At the DFT (r2SCAN) level, SrRhSn [P4/nmm] shows a density of states within about 0.4 eV of the Fermi energy of 0.712 states/eV per atom.